BaIr2Si9(001) slab [C2/c], Si-terminated, with 2 Si beneath, from the bulk band edges | HSE06 hybrid DFT | ionization energy 4.4 eV